Calculated properties

In3Al5Sb8 [Pm], neutral aluminum-on-antimony antisite (site 8 of 8), 32-atom host supercell
functional: PBEsol
average outward displacement of the defect's nearest neighbors: -0.102 Å
greatest distance moved by any host atom: 0.173 Å

MnP-type nickel germanide, (010) surface plane, 5.2 Å thin film
functional: r2SCAN
surface energy γ: 1.56 J/m2

Sc3InN4 [C2/m]
functional: PBEsol
ΔH_f: -1.50 eV/atom

BeFeNi2 [P4/mmm], (110) surface plane, 7.2 Å thin film
functional: PBE
calculated electronic band gap: 0.00 eV

HfZrSe2Te2 [P2/m], nanosheet, thickness of 2 layers
functional: PBE+D3(BJ)
vacuum work function: 4.94 eV

Nb3HfO8 [Immm]
functional: AM05
average DOS within approximately ±0.4 eV of the Fermi level: 0.310 states/eV per atom

KCdSb [P4/nmm], sulfur dopant on an antimony site, substituted fraction x = 1/8
functional: vdW-DF-cx
calculated energy gap between occupied and unoccupied states: 0.000 eV

SnSe2 (tin(IV) selenide) [I-42d], (110) surface plane, 8.2 Å thin film
functional: HSE06@PBE
E_vac − E_VBM: 6.54 eV